Relaxed structures from a DFT study of these cases:
- a Ga dangling bond (backed by three N) with added SH near the interface of SiO2 on the polar faces of GaN
- a Ga dangling bond (backed by three N) near the interface of SiO2 on the polar faces of GaN

They can include metastable forms and reference structures, such as a clean host or a free molecule. Learned potentials proposed many of the starting structures, and made any amorphous part.

A periodic cell (Ga79H6N75O73SSi33, charge +3, net moment 1 μB), relaxed in r2SCAN:
267
Lattice="11.4786 0 0 -0.4415 11.4701 0 0.483 -0.349 25.1699" pbc="T T T"
N 2.326 8.886 0.416
N 8.497 7.273 0.543
N 4.617 11.169 0.589
N 9.416 4.246 0.71
N 3.269 5.778 0.731
N 0.155 6.516 0.717
N 5.432 8.077 0.682
N 1.903 0.498 0.847
N 6.31 5.011 0.791
N 10.732 9.612 0.836
N 7.741 10.414 0.842
N 10.333 1.233 0.903
N 7.222 2 0.866
N 4.143 2.779 0.907
N 1.043 3.513 0.854
Ga 4.088 9.411 1.217
Ga 3.739 0.942 1.325
Ga 8.089 5.508 1.333
Ga 1.91 7.107 1.264
Ga 10.304 7.786 1.267
Ga 7.222 8.619 1.345
Ga 1.052 10.128 1.329
Ga 6.783 0.187 1.372
Ga 9.006 2.488 1.434
Ga 2.794 4.038 1.445
Ga 11.163 4.784 1.381
Ga 5.018 6.294 1.423
Ga 0.582 1.752 1.497
Ga 5.91 3.268 1.476
Ga 9.477 10.939 1.498
N 1.932 7.106 3.245
N 4.122 9.381 3.216
N 6.781 0.194 3.331
N 3.713 0.962 3.308
N 11.182 4.783 3.336
N 8.101 5.564 3.292
N 5.017 6.329 3.343
N 10.288 7.836 3.253
N 7.218 8.601 3.289
N 1.057 10.127 3.288
N 0.614 1.74 3.417
N 8.983 2.505 3.384
N 5.904 3.269 3.399
N 2.805 4.041 3.373
N 9.446 10.907 3.42
Ga 1.949 0.444 3.946
Ga 0.157 6.586 3.906
Ga 5.445 8.123 3.939
Ga 2.383 8.871 3.93
Ga 10.773 9.604 3.946
Ga 4.575 11.149 3.942
Ga 10.317 1.235 4.013
Ga 7.219 1.974 3.993
Ga 4.13 2.746 3.984
Ga 1.037 3.533 3.998
Ga 9.413 4.298 3.978
Ga 6.349 5.062 3.989
Ga 3.243 5.838 3.957
Ga 8.543 7.334 3.95
Ga 7.661 10.387 3.966
N 1.939 0.456 5.906
N 7.211 1.988 5.936
N 4.13 2.769 5.939
N 1.04 3.531 5.939
N 9.403 4.309 5.93
N 6.341 5.074 5.941
N 3.26 5.843 5.908
N 0.165 6.592 5.883
N 8.541 7.348 5.913
N 5.462 8.118 5.911
N 2.39 8.882 5.9
N 10.781 9.629 5.905
N 7.664 10.391 5.922
N 4.582 11.157 5.913
N 10.32 1.236 5.961
Ga 3.7 0.972 6.524
Ga 0.626 1.734 6.538
Ga 8.974 2.513 6.537
Ga 2.806 4.067 6.532
Ga 11.18 4.805 6.515
Ga 1.932 7.103 6.526
Ga 10.308 7.858 6.527
Ga 1.062 10.151 6.531
Ga 9.44 10.899 6.522
Ga 6.792 0.202 6.554
Ga 5.907 3.285 6.557
Ga 8.092 5.581 6.597
Ga 5.018 6.341 6.578
Ga 7.225 8.618 6.571
Ga 4.151 9.381 6.563
N 6.806 0.212 8.516
N 3.703 0.995 8.486
N 0.644 1.735 8.521
N 8.963 2.507 8.478
N 5.907 3.302 8.515
N 2.791 4.101 8.48
N 11.17 4.791 8.467
N 1.935 7.113 8.49
N 10.305 7.876 8.489
N 7.235 8.623 8.545
N 1.077 10.171 8.518
N 9.453 10.902 8.475
N 8.082 5.585 8.58
N 5.018 6.341 8.563
N 4.167 9.384 8.553
Ga 10.302 1.237 9.031
Ga 0.151 6.582 9.027
Ga 1.979 0.471 9.133
Ga 7.21 2.008 9.147
Ga 4.112 2.815 9.052
Ga 1.045 3.553 9.076
Ga 9.407 4.269 9.117
Ga 2.381 8.881 9.112
Ga 10.782 9.652 9.108
Ga 4.593 11.21 9.099
Ga 6.313 5.06 9.242
Ga 3.248 5.853 9.191
Ga 8.562 7.369 9.199
Ga 5.501 8.096 9.208
Ga 7.702 10.412 9.16
N 4.055 2.872 10.944
N 0.142 6.551 10.948
N 10.319 1.254 10.952
N 7.181 2.013 11.115
N 1.009 3.536 11.072
N 9.401 4.231 11.072
N 2.408 8.909 11.118
N 10.848 9.658 11.083
N 7.763 10.434 11.107
N 4.57 11.24 11.068
N 3.219 5.887 11.175
N 8.595 7.378 11.204
N 5.514 8.117 11.245
N 2.016 0.506 11.302
N 6.28 5.052 11.283
Ga 0.574 1.734 11.442
Ga 11.148 4.804 11.534
Ga 4.199 9.443 11.476
Ga 10.411 7.88 11.647
Ga 6.83 0.213 11.722
Ga 3.837 1.148 11.736
Ga 8.973 2.446 11.739
Ga 5.792 3.203 11.726
Ga 8.108 5.545 11.724
Ga 1.849 7.123 11.675
Ga 9.537 10.963 11.693
Ga 2.772 4.073 11.778
Ga 1.092 10.171 11.76
Ga 7.303 8.692 11.897
Ga 4.962 6.349 11.987
O 4.887 2.055 13.185
O 10.722 -0.117 13.339
H 2.622 3.969 13.298
O 6.063 11.182 13.405
O 8.979 1.876 13.462
O 11.18 5.254 13.494
O 8.505 5.353 13.464
S 0.581 7.818 13.589
O 7.411 8.924 13.698
O 1.295 9.396 13.677
O 4.779 6.309 13.812
H 0.431 4.859 14.012
Si 9.738 0.733 14.334
Si 9.727 5.289 14.443
Si 6.936 10.293 14.434
Si 4.922 2.374 14.802
O 6.085 3.517 14.916
O 3.336 10.597 14.891
O 3.164 7.986 14.969
O 8.223 11.151 14.959
Si 2.341 9.348 15.07
Si 3.936 6.553 15.163
O 3.454 2.874 15.279
O 9.872 3.938 15.252
O 2.738 5.426 15.295
O 9.796 6.586 15.399
O 10.643 1.446 15.491
O 5.309 1.096 15.697
O 0.873 3.49 15.659
O 5.868 10.074 15.656
Si 2.428 3.95 15.92
Si 4.572 10.997 15.936
O 7.478 5.609 16.026
Si 10.847 2.942 16.069
Si 6.808 4.121 16.246
O 1.383 9.445 16.311
Si 8.587 6.739 16.49
O 4.787 6.623 16.564
O 8.156 8.299 16.622
O 7.857 3.051 16.83
O 10.356 9.767 16.843
O 5.619 4.296 17.335
O 4.02 10.716 17.425
O 2.587 4.025 17.494
Si 0.327 9.494 17.53
Si 8.88 9.488 17.48
O 10.348 3.021 17.617
O 7.903 10.761 17.691
Si 5.268 5.779 17.902
O 9.132 6.301 17.944
Si 8.79 2.967 18.166
O 0.406 8.078 18.312
O 0.763 10.708 18.508
O 6.611 6.256 18.718
Si 4.687 -0.222 18.949
O 8.499 1.592 18.936
Si 2.681 4.791 18.904
O 4.039 5.683 18.938
Si 7.831 0.126 19.005
O 9.255 9.032 18.995
O 6.234 0.207 19.067
O 1.411 5.754 19.132
Si 8.14 5.791 19.129
O 3.793 1.12 19.156
O 8.363 4.181 19.161
Si 0.926 7.223 19.591
O 2.73 3.58 19.946
Si 0.99 -0.232 20.034
O 3.849 10.06 19.993
O 1.423 1.317 20.195
Si 2.895 2.004 20.183
O 2.196 7.981 20.242
Si 9.264 9.956 20.338
O 7.907 10.826 20.342
O 10.481 11.017 20.415
O 8.584 6.444 20.535
O 11.201 7.026 20.667
Si 2.726 9.345 20.93
O 1.48 10.38 21.041
Si 9.749 7.258 21.319
O 9.406 8.832 21.47
O 3.681 1.996 21.593
O 5.473 0.072 22.275
O 3.189 8.979 22.457
Si 4.658 1.384 22.665
O 9.714 6.755 22.887
O 5.873 2.306 23.291
O 5.697 8.976 23.373
O 11.156 4.548 23.534
O 1.149 7.612 23.493
O 5.004 4.356 23.603
O 8.475 4.482 23.587
O 2.397 4.99 23.576
O 1.126 1.216 23.727
O 9.765 2.244 23.657
O 7.017 6.554 23.694
O 4.381 6.827 23.738
O 7.79 -0.214 23.8
Si 2.254 8.72 23.778
O 8.271 8.661 23.838
Ga 5.612 10.714 23.789
O 9.918 10.665 23.805
O 3.704 0.895 23.906
Ga 0.825 5.872 23.929
O 1.541 10.185 23.892
Ga 6.75 4.532 24.024
Si 8.6 7.103 23.989
Ga 10.86 0.909 24.096
Si 9.859 3.787 24.059
Si 3.83 5.344 24.12
Si 5.755 7.6 24.095
Si 8.453 10.204 24.242
Si 2.267 0.256 24.265
H 7.731 1.62 25.011
H 1.529 3.12 25
H 11.164 9.386 24.989
H 4.683 2.474 25.06

A periodic cell (Ga79H6N75O73SSi33, charge +4), relaxed in r2SCAN:
267
Lattice="11.4786 0 0 -0.4415 11.4701 0 0.483 -0.349 25.1699" pbc="T T T"
N 2.295 8.861 0.426
N 8.451 7.223 0.51
N 4.589 11.125 0.602
N 9.372 4.204 0.698
N 6.243 4.908 0.738
N 3.218 5.751 0.713
N 0.108 6.499 0.704
N 5.401 8.027 0.676
N 1.883 0.477 0.842
N 1.001 3.491 0.846
N 10.701 9.578 0.824
N 7.716 10.367 0.84
N 10.309 1.205 0.897
N 7.187 1.946 0.883
N 4.095 2.741 0.946
Ga 1.866 7.08 1.248
Ga 10.244 7.752 1.241
Ga 4.06 9.36 1.204
Ga 3.711 0.899 1.333
Ga 11.113 4.763 1.35
Ga 8.01 5.458 1.261
Ga 7.189 8.564 1.312
Ga 1.02 10.107 1.305
Ga 6.755 0.132 1.369
Ga 8.971 2.453 1.416
Ga 2.751 4.018 1.432
Ga 4.987 6.228 1.367
Ga 0.557 1.725 1.481
Ga 5.868 3.208 1.501
Ga 9.448 10.908 1.479
N 1.887 7.067 3.245
N 10.242 7.797 3.244
N 4.079 9.338 3.215
N 6.74 0.145 3.333
N 3.672 0.914 3.321
N 11.139 4.749 3.319
N 8.048 5.52 3.258
N 4.974 6.279 3.312
N 7.177 8.556 3.276
N 1.014 10.091 3.277
N 0.576 1.704 3.41
N 8.941 2.462 3.377
N 5.857 3.215 3.421
N 2.76 4.002 3.369
N 9.409 10.867 3.41
Ga 0.114 6.545 3.902
Ga 8.5 7.284 3.932
Ga 5.403 8.07 3.919
Ga 2.341 8.831 3.926
Ga 10.737 9.56 3.939
Ga 1.908 0.399 3.95
Ga 10.283 1.193 4.006
Ga 7.182 1.92 3.995
Ga 4.079 2.698 3.996
Ga 0.993 3.495 3.994
Ga 9.37 4.26 3.955
Ga 6.305 5.016 3.974
Ga 3.205 5.794 3.95
Ga 7.626 10.336 3.954
Ga 4.536 11.097 3.95
N 1.889 0.412 5.906
N 7.159 1.944 5.934
N 4.069 2.722 5.95
N 0.988 3.493 5.931
N 9.363 4.274 5.911
N 6.286 5.03 5.925
N 3.212 5.796 5.906
N 0.115 6.553 5.889
N 8.493 7.307 5.905
N 5.405 8.075 5.896
N 2.337 8.846 5.897
N 10.736 9.587 5.902
N 7.616 10.354 5.911
N 4.53 11.114 5.92
N 10.275 1.198 5.953
Ga 8.922 2.481 6.525
Ga 11.136 4.763 6.531
Ga 1.888 7.067 6.526
Ga 10.256 7.824 6.533
Ga 9.391 10.861 6.518
Ga 6.736 0.162 6.562
Ga 3.64 0.925 6.554
Ga 0.582 1.699 6.553
Ga 5.847 3.245 6.558
Ga 2.743 4.024 6.557
Ga 8.035 5.535 6.577
Ga 4.967 6.301 6.578
Ga 7.163 8.584 6.553
Ga 4.094 9.341 6.574
Ga 1.012 10.116 6.556
N 6.747 0.172 8.521
N 3.638 0.938 8.509
N 0.598 1.691 8.511
N 8.903 2.485 8.453
N 5.84 3.257 8.509
N 2.718 4.043 8.504
N 11.136 4.748 8.491
N 8.016 5.531 8.546
N 1.899 7.071 8.484
N 10.248 7.842 8.517
N 7.164 8.598 8.519
N 1.026 10.134 8.539
N 9.405 10.865 8.465
N 4.97 6.299 8.556
N 4.102 9.344 8.559
Ga 10.256 1.217 9.007
Ga 0.129 6.543 9.014
Ga 7.157 1.972 9.143
Ga 4.051 2.756 9.073
Ga 9.357 4.239 9.109
Ga 8.459 7.314 9.137
Ga 10.742 9.642 9.126
Ga 4.535 11.162 9.132
Ga 1.91 0.436 9.229
Ga 0.983 3.47 9.166
Ga 6.253 5.006 9.245
Ga 3.205 5.792 9.194
Ga 5.437 8.061 9.212
Ga 2.322 8.836 9.154
Ga 7.655 10.378 9.156
N 10.223 1.247 10.883
N 3.992 2.807 10.96
N 0.115 6.569 10.957
N 7.126 1.984 11.1
N 9.353 4.234 11.054
N 8.465 7.318 11.135
N 7.728 10.401 11.101
N 4.52 11.181 11.111
N 0.915 3.445 11.18
N 3.187 5.804 11.16
N 5.46 8.084 11.233
N 2.341 8.827 11.152
N 10.794 9.626 11.165
N 1.938 0.449 11.298
N 6.222 4.995 11.276
Ga 10.249 7.837 11.367
Ga 11.098 4.796 11.545
Ga 4.123 9.384 11.518
Ga 6.785 0.187 11.722
Ga 0.425 1.594 11.711
Ga 8.914 2.444 11.698
Ga 8.034 5.494 11.734
Ga 1.846 7.04 11.686
Ga 9.5 10.986 11.663
Ga 3.758 1.09 11.761
Ga 5.725 3.147 11.752
Ga 2.712 3.997 11.816
Ga 7.237 8.668 11.887
Ga 1.074 10.118 11.949
Ga 4.923 6.308 11.976
O 10.992 0.334 13.155
O 4.891 2.021 13.195
H 2.672 3.958 13.344
O 11.062 5.669 13.375
O 6.205 11.233 13.44
O 9.009 2.015 13.458
O 8.453 5.31 13.467
O 7.467 8.905 13.669
O 1.39 9.688 13.688
O 4.832 6.419 13.795
S 0.965 6.52 13.96
H 0.378 7.745 14.03
Si 9.871 0.914 14.27
Si 9.699 5.429 14.418
Si 7.114 10.316 14.407
O 8.532 11.102 14.707
Si 4.983 2.337 14.822
O 2.881 7.825 14.798
O 6.102 3.537 14.892
O 3.641 10.374 14.915
Si 2.353 9.396 14.952
Si 3.971 6.602 15.149
O 10.042 4.108 15.201
O 3.511 2.765 15.345
O 9.753 6.768 15.31
O 3.003 5.317 15.384
O 10.662 1.584 15.505
O 5.425 1.061 15.684
O 0.988 3.493 15.739
O 6.163 10.16 15.72
Si 2.547 3.886 16.002
O 7.491 5.745 15.956
Si 4.767 10.949 15.971
Si 10.931 3.079 16.081
Si 6.819 4.247 16.184
O 1.557 9.504 16.323
O 4.818 6.869 16.527
Si 8.586 6.884 16.455
O 8.238 8.456 16.636
O 7.892 3.217 16.796
O 10.517 9.82 16.839
O 5.61 4.482 17.233
Si 0.494 9.548 17.53
Si 9.041 9.602 17.492
O 4.201 10.724 17.463
O 10.372 3.184 17.603
O 2.668 3.984 17.578
O 8.124 10.922 17.683
Si 5.291 5.96 17.839
O 9.16 6.392 17.878
Si 8.815 3.118 18.143
O 0.53 8.119 18.306
O 0.914 10.758 18.53
O 6.645 6.413 18.645
O 8.538 1.746 18.919
Si 2.777 4.835 18.936
O 4.071 5.82 18.876
Si 4.846 -0.211 18.989
Si 7.988 0.235 19.008
O 9.402 9.139 19.007
O 6.395 0.202 19.103
O 8.363 4.319 19.144
Si 8.162 5.927 19.079
O 3.979 1.145 19.228
O 1.481 5.767 19.177
Si 1 7.253 19.599
Si 1.163 -0.15 20.048
O 2.946 3.659 20.011
O 3.989 10.052 20.013
O 1.622 1.392 20.233
Si 3.104 2.074 20.242
O 2.26 8.017 20.267
O 8.099 10.966 20.348
Si 9.429 10.057 20.356
O 8.605 6.602 20.47
O 10.657 11.103 20.453
O 11.248 7.064 20.656
Si 2.833 9.371 20.936
O 1.639 10.456 21.063
Si 9.794 7.331 21.297
O 9.528 8.919 21.486
O 3.904 2.11 21.649
O 5.473 0.078 22.311
O 3.239 8.973 22.478
Si 4.809 1.464 22.773
O 9.685 6.742 22.839
O 5.714 8.955 23.391
O 5.992 2.29 23.54
O 4.923 4.46 23.495
O 11.083 4.554 23.537
O 1.125 7.633 23.488
O 9.744 2.214 23.642
O 8.383 4.43 23.616
O 2.32 5.016 23.568
O 1.13 1.213 23.735
O 6.976 6.545 23.656
O 7.784 -0.236 23.82
O 4.29 6.885 23.769
O 8.293 8.635 23.82
Si 2.265 8.71 23.763
O 9.917 10.649 23.826
Ga 5.605 10.685 23.793
O 3.73 0.936 23.924
Ga 6.632 4.085 23.948
Ga 0.752 5.891 23.893
Si 8.536 7.051 23.928
O 1.577 10.188 23.888
Si 9.797 3.761 24.035
Ga 10.86 0.894 24.072
Si 3.762 5.375 24.085
Si 5.738 7.553 24.069
Si 2.297 0.264 24.244
Si 8.448 10.169 24.23
H 7.666 1.559 25.026
H 1.493 3.096 24.99
H 11.133 9.352 24.976
H 4.652 2.423 25.1

A periodic cell (Ga79H6N75O73SSi33, charge +4), relaxed in r2SCAN:
267
Lattice="11.4786 0 0 -0.4415 11.4701 0 0.483 -0.349 25.1699" pbc="T T T"
N 2.31 8.89 0.421
N 8.465 7.253 0.523
N 4.607 11.16 0.596
N 9.389 4.232 0.697
N 6.261 4.939 0.733
N 3.237 5.781 0.711
N 0.123 6.525 0.705
N 5.419 8.062 0.675
N 1.903 0.508 0.843
N 1.022 3.521 0.845
N 10.721 9.609 0.822
N 7.734 10.4 0.839
N 10.328 1.232 0.895
N 7.207 1.978 0.878
N 4.119 2.773 0.943
Ga 1.883 7.109 1.243
Ga 10.262 7.783 1.24
Ga 4.079 9.394 1.199
Ga 3.733 0.932 1.33
Ga 8.028 5.485 1.264
Ga 7.205 8.599 1.317
Ga 1.04 10.137 1.304
Ga 6.774 0.164 1.365
Ga 8.991 2.481 1.415
Ga 2.772 4.048 1.428
Ga 11.13 4.79 1.35
Ga 5.007 6.261 1.364
Ga 0.575 1.756 1.479
Ga 5.891 3.242 1.5
Ga 9.466 10.938 1.479
N 1.915 7.1 3.237
N 10.268 7.83 3.241
N 4.109 9.37 3.211
N 6.77 0.178 3.332
N 3.702 0.949 3.318
N 11.164 4.779 3.319
N 8.075 5.551 3.257
N 5.005 6.312 3.31
N 7.205 8.59 3.276
N 1.042 10.124 3.275
N 0.603 1.737 3.408
N 8.969 2.494 3.374
N 5.89 3.25 3.42
N 2.788 4.036 3.366
N 9.435 10.9 3.409
Ga 1.937 0.433 3.943
Ga 3.235 5.832 3.943
Ga 0.143 6.578 3.893
Ga 8.527 7.315 3.931
Ga 5.434 8.103 3.92
Ga 2.371 8.862 3.92
Ga 10.763 9.593 3.935
Ga 4.567 11.13 3.945
Ga 10.309 1.225 4.004
Ga 7.212 1.953 3.996
Ga 4.111 2.734 3.988
Ga 1.021 3.529 3.99
Ga 9.393 4.291 3.957
Ga 6.335 5.051 3.979
Ga 7.654 10.367 3.958
N 1.926 0.45 5.902
N 7.2 1.978 5.935
N 4.113 2.763 5.94
N 1.026 3.528 5.929
N 9.389 4.305 5.914
N 6.327 5.069 5.933
N 3.248 5.84 5.897
N 0.152 6.588 5.872
N 8.528 7.338 5.899
N 5.45 8.108 5.898
N 2.376 8.878 5.891
N 10.77 9.623 5.895
N 7.653 10.382 5.914
N 4.57 11.149 5.914
N 10.309 1.231 5.951
Ga 3.684 0.966 6.532
Ga 0.613 1.733 6.542
Ga 8.961 2.512 6.536
Ga 2.789 4.067 6.536
Ga 11.164 4.804 6.514
Ga 1.917 7.101 6.525
Ga 10.292 7.854 6.525
Ga 1.047 10.148 6.537
Ga 9.426 10.895 6.523
Ga 6.779 0.194 6.56
Ga 5.892 3.282 6.558
Ga 8.076 5.578 6.598
Ga 5.003 6.337 6.581
Ga 7.209 8.611 6.569
Ga 4.137 9.373 6.565
N 6.796 0.206 8.515
N 3.692 0.989 8.487
N 0.637 1.731 8.514
N 8.954 2.505 8.471
N 5.897 3.298 8.511
N 2.778 4.098 8.479
N 11.162 4.788 8.461
N 1.925 7.11 8.485
N 10.296 7.873 8.482
N 7.226 8.617 8.539
N 4.158 9.378 8.548
N 1.068 10.168 8.517
N 9.445 10.898 8.47
N 8.072 5.581 8.574
N 5.009 6.336 8.56
Ga 10.297 1.234 9.033
Ga 0.144 6.578 9.036
Ga 4.103 2.809 9.059
Ga 1.034 3.546 9.088
Ga 9.401 4.265 9.121
Ga 2.373 8.877 9.124
Ga 10.776 9.647 9.117
Ga 4.583 11.202 9.109
Ga 1.97 0.467 9.151
Ga 7.202 2.003 9.152
Ga 3.238 5.849 9.2
Ga 8.556 7.365 9.205
Ga 5.492 8.091 9.217
Ga 7.696 10.405 9.166
Ga 6.304 5.054 9.25
N 10.309 1.255 10.944
N 4.048 2.871 10.946
N 0.136 6.549 10.951
N 7.175 2.012 11.112
N 0.998 3.527 11.077
N 9.397 4.231 11.067
N 2.402 8.909 11.122
N 10.842 9.657 11.086
N 7.759 10.431 11.108
N 4.564 11.238 11.072
N 3.21 5.886 11.175
N 8.59 7.378 11.201
N 5.507 8.115 11.245
N 2.009 0.504 11.302
N 6.276 5.048 11.281
Ga 0.559 1.725 11.472
Ga 4.193 9.442 11.496
Ga 11.142 4.803 11.55
Ga 6.825 0.214 11.73
Ga 3.833 1.15 11.747
Ga 8.965 2.448 11.741
Ga 5.785 3.201 11.741
Ga 8.103 5.545 11.73
Ga 1.842 7.123 11.691
Ga 10.408 7.879 11.664
Ga 9.532 10.966 11.697
Ga 2.763 4.071 11.785
Ga 1.085 10.171 11.781
Ga 7.296 8.689 11.906
Ga 4.955 6.346 11.996
O 4.902 2.06 13.182
O 10.753 -0.078 13.319
H 2.619 3.968 13.304
O 6.067 11.165 13.405
O 8.98 1.877 13.458
O 11.191 5.251 13.495
O 8.52 5.355 13.459
S 0.582 7.824 13.6
O 7.411 8.915 13.702
O 1.296 9.402 13.688
O 4.781 6.298 13.812
H 0.435 4.845 14.017
Si 9.754 0.745 14.333
Si 9.734 5.293 14.449
Si 6.947 10.289 14.444
Si 4.939 2.389 14.805
O 6.106 3.529 14.904
O 3.171 7.989 14.943
O 3.36 10.602 14.894
O 8.25 11.142 14.936
Si 2.362 9.356 15.081
O 9.882 3.94 15.249
Si 3.94 6.556 15.168
O 3.467 2.887 15.265
O 2.743 5.431 15.307
O 9.813 6.597 15.39
O 10.652 1.455 15.49
O 5.329 1.109 15.69
O 0.884 3.496 15.658
O 5.887 10.09 15.672
Si 2.44 3.952 15.93
Si 4.588 11.013 15.95
O 7.497 5.629 16.013
Si 10.859 2.95 16.076
Si 6.826 4.14 16.238
O 1.425 9.453 16.335
Si 8.607 6.757 16.487
O 4.793 6.643 16.561
O 8.203 8.324 16.622
O 7.871 3.071 16.83
O 10.408 9.791 16.857
O 5.628 4.314 17.315
O 4.032 10.75 17.438
O 2.608 4.003 17.502
Si 8.932 9.506 17.49
O 10.359 3.03 17.621
Si 0.374 9.529 17.562
O 7.957 10.78 17.695
Si 5.277 5.792 17.898
O 9.149 6.309 17.937
Si 8.799 2.983 18.171
O 0.45 8.119 18.356
O 0.811 10.761 18.524
O 6.623 6.271 18.705
O 8.507 1.611 18.943
Si 2.695 4.781 18.908
O 4.048 5.682 18.932
Si 4.724 -0.222 18.973
Si 7.874 0.13 19.015
O 9.309 9.052 19.005
O 6.278 0.171 19.081
O 1.417 5.743 19.111
Si 8.152 5.808 19.122
O 3.865 1.131 19.223
O 8.373 4.199 19.165
Si 0.957 7.21 19.603
O 2.746 3.583 19.963
O 3.871 10.041 19.991
Si 1.052 -0.223 20.072
O 1.55 1.292 20.343
Si 3.003 2.03 20.268
O 2.254 7.922 20.258
Si 9.324 9.976 20.349
O 7.964 10.842 20.353
O 10.531 11.052 20.431
O 8.598 6.478 20.517
O 11.232 7.007 20.684
Si 2.759 9.307 20.921
O 1.485 10.298 21.043
Si 9.771 7.264 21.314
O 9.471 8.846 21.477
O 3.88 2.138 21.627
O 5.457 0.106 22.299
O 3.217 8.957 22.455
Si 4.801 1.5 22.752
O 9.694 6.734 22.876
O 5.712 8.989 23.387
O 5.995 2.325 23.506
O 4.932 4.49 23.491
O 11.105 4.563 23.537
O 1.11 7.668 23.509
O 9.753 2.233 23.645
O 8.394 4.444 23.614
O 2.331 5.057 23.565
O 1.141 1.239 23.735
O 6.987 6.572 23.662
O 7.798 -0.211 23.811
O 4.306 6.915 23.771
Si 2.267 8.732 23.765
O 8.301 8.659 23.83
Ga 5.616 10.723 23.777
O 9.929 10.669 23.816
O 3.736 0.988 23.921
Ga 6.642 4.112 23.941
Ga 0.755 5.917 23.894
Si 8.544 7.077 23.948
O 1.611 10.224 23.881
Si 9.81 3.781 24.034
Ga 10.872 0.915 24.071
Si 3.775 5.407 24.084
Si 5.751 7.587 24.068
Si 2.314 0.3 24.247
Si 8.46 10.196 24.229
H 7.69 1.591 25.021
H 1.51 3.128 24.989
H 11.15 9.381 24.973
H 4.675 2.453 25.096
